Calculated properties

| crystal | space group | case | method | remark | activation energy for Ru-vacancy-mediated diffusion at equilibrium under Ru-rich conditions, referenced to the most stable site [eV] | activation energy for Ru-vacancy-mediated diffusion at equilibrium under Si-rich conditions, referenced to the most stable site [eV] |
|---|---|---|---|---|---|---|
| RuSi | Pm-3m | solute Co atoms, chemical potentials bounded by the elemental phases or spontaneous vacancy formation, competing compounds not considered | optB86b-vdW on r2SCAN geometries | the same calculation in r2SCAN missed its lab check; a structure wasn't relaxed in its final electronic state; this route is in doubt | 4.70 | 4.10 |